Calculated properties

InAlSbAs (space group P3m1) by r2SCAN meta-GGA → mass density 4.864 g/cm^3, average nearest-neighbor distance 2.564 Å, unit-cell parameter a 4.331 Å, unit-cell parameter c 7.113 Å, average distance from the Sb site to its 4 nearest neighbors 2.705 Å
Sr4MgZn3Ge4 (space group Imm2) by DFT (PBEsol) → mass density 4.890 g/cm^3, average nearest-neighbor distance 2.776 Å, unit-cell parameter a 4.395 Å, unit-cell edge length b 17.44 Å, unit-cell parameter c 7.634 Å, average distance from the Sr site to its 12 nearest neighbors 3.349 Å
monoclinic copper(I) dichromate (space group C2/m) by r2SCAN meta-GGA → mass density 4.143 g/cm^3, average nearest-neighbor distance 1.720 Å, unit-cell parameter a 7.190 Å, unit-cell edge length b 8.228 Å, unit-cell parameter c 4.973 Å, angle between the a and c axes of the conventional cell 110.8 deg
cubic Cs2LiIrO6 (space group Fm-3m) by DFT (PBEsol) → mass density 6.266 g/cm^3, average nearest-neighbor distance 2.136 Å, unit-cell parameter a 8.409 Å, average distance from the Li site to its 6 nearest neighbors 2.340 Å
NiCo3Si8 (space group Cmmm) by r2SCAN meta-GGA → mass density 5.070 g/cm^3, average nearest-neighbor distance 2.294 Å, unit-cell parameter a 7.534 Å, unit-cell edge length b 10.65 Å, unit-cell parameter c 3.758 Å, average distance from the Ni site to its 8 nearest neighbors 2.327 Å
SnCu2SeS2 (space group C2/m) by DFT (PBEsol) → mass density 5.689 g/cm^3, average nearest-neighbor distance 2.372 Å, unit-cell parameter a 12.53 Å, unit-cell edge length b 6.734 Å, unit-cell parameter c 5.383 Å, angle between the a and c axes of the conventional cell 91.29 deg
rhombohedral NiPbH6 (space group R-3m) by r2SCAN meta-GGA → mass density 6.189 g/cm^3, average nearest-neighbor distance 1.626 Å, unit-cell parameter a 4.617 Å, unit-cell parameter c 11.86 Å, average distance from the H site to its 2 nearest neighbors 1.776 Å
monoclinic Zn4SbP3Cl4 (space group Cm) by r2SCAN+D3(BJ) → mass density 3.724 g/cm^3, average nearest-neighbor distance 2.297 Å, unit-cell parameter a 8.422 Å, unit-cell edge length b 7.189 Å, unit-cell parameter c 9.346 Å, angle between the a and c axes of the conventional cell 103.0 deg
monoclinic Au2CuPd7Sn2 (space group Cm) by r2SCAN meta-GGA → mass density 12.54 g/cm^3, average nearest-neighbor distance 2.717 Å, unit-cell parameter a 8.038 Å, unit-cell edge length b 7.910 Å, unit-cell parameter c 6.326 Å, angle between the a and c axes of the conventional cell 108.6 deg
orthorhombic Au2CdGeSe4 (space group Amm2) by r2SCAN meta-GGA → mass density 7.038 g/cm^3, average nearest-neighbor distance 2.495 Å, unit-cell parameter a 4.284 Å, unit-cell edge length b 8.441 Å, unit-cell parameter c 11.68 Å, average distance from the Se site to its 4 nearest neighbors 2.581 Å
monoclinic Ge2H12Al2N2 (space group P2_1/c) by r2SCAN+rVV10 → mass density 1.803 g/cm^3, average nearest-neighbor distance 1.387 Å, unit-cell parameter a 4.749 Å, unit-cell edge length b 7.417 Å, unit-cell parameter c 13.09 Å, angle between the a and c axes of the conventional cell 107.0 deg
Ti4Al2Sn5Ge (space group Cm) by r2SCAN meta-GGA → mass density 6.604 g/cm^3, average nearest-neighbor distance 2.797 Å, unit-cell parameter a 7.773 Å, unit-cell edge length b 7.945 Å, unit-cell parameter c 7.673 Å, angle between the a and c axes of the conventional cell 104.7 deg